Calculated properties

Q: What does BEEF-vdW give for SrCdAl4 [Cmmm]?
A: The theoretical bandgap energy is 0.00 eV.

Q: What does GLLB-SC give for K2InBiCl6 [R3, no. 146]?
A: The theoretical bandgap energy is 3.88 eV.

Q: What does LAK give for AlIn2GaTe2SeS [Cm]?
A: The theoretical bandgap energy is 1.41 eV.

Task: estimate the GAM result for ZrMo2N3 [P-6m2, no. 187] (on the lattice of ZrNb2N3).
Answer: theoretical bandgap energy 0.00 eV

Task: estimate the HSE06 result for BiSc3In2N6 [P3m1, no. 156].
Answer: theoretical bandgap energy 1.38 eV

Task: estimate the HSEsol+SOC result for Sr2MgAlIn2 [Cm, no. 8] (+2.25% uniaxial strain along [010]).
Answer: theoretical bandgap energy 0.00 eV

Task: estimate the PBEsol result for TaW2MoP4 [P-6m2, no. 187].
Answer: theoretical bandgap energy 0.00 eV

Task: estimate the HSEsol result for B3AlNSb3 [R3m].
Answer: theoretical bandgap energy 0.00 eV

Task: estimate the HSE06 result for Mg2GeSiP4 [I-4, no. 82].
Answer: theoretical bandgap energy 2.12 eV

Task: estimate the PBEsol result for BaCuAl6 [P4/mmm, no. 123].
Answer: theoretical bandgap energy 0.00 eV

Task: estimate the HISS result for nine-layer rhombohedral barium ruthenate.
Answer: theoretical bandgap energy 0.00 eV

Q: What does HSE06 give for CdWN2 [P63mc, no. 186]?
A: The theoretical bandgap energy is 0.00 eV.